First-principles data

Formula & Symmetry & System & Method & Remark & Result \\
\hline
Na5LiSb2 & P4/mmm & - & PBE0-1/3 & doubtful: it includes the strain energy of another functional's geometry & excess enthalpy over a mechanical mixture of Fm$\bar{3}$m Li$_3$Sb and Fm$\bar{3}$m Na$_3$Sb 61.14 meV atom⁻¹ \\
ScV$_3$O$_6$ & R3 & - & BLYP & - & net magnetic moment μ 0.60 Bohr magnetons per atom \\
In$_4$GaAs$_4$Sb & I$\bar{4}$m2 & biaxial ε$_∥$ = +1.5%, (001) plane & PBEsol & - & total energy per atom referenced to zero strain 2.835 meV atom⁻¹; mean biaxial stress (tension positive) 1.055 GPa \\
Ti$_3$VCr$_2$N$_6$ & C2/m & - & LDA & doubtful & D(E) averaged from about 0.4 eV below to about 0.4 eV above E$_F$ 0.699 states/eV per atom; spin polarization around the Fermi energy 8.13 %; largest local magnetic moment (spin contribution) 1.641 μB \\